| Compound | Case | Theory | Remark | Change in s-orbital occupation in the atomic sphere relative to the same atom in the defect-free structure |
|---|---|---|---|---|
| amorphous form of InGaZnO4 | Ga atom (with a share of the trapped electrons; neighbours O at 1.89, 1.90 and 1.91 Å; nearest metal Zn at 2.46 Å; 2.65 Å from the defect) at interstitial H (charge -1; as a hydroxyl; nearest metals In at 2.6 Å, Zn at 2.6 Å, Ga at 2.7 Å, In at 2.7 Å and In at 2.7 Å) | DFT-r2SCAN | a learned potential made the glass; metals trap two of the electrons, and in HSE06 such forms are almost never as stable as charge +1 | 0.10 |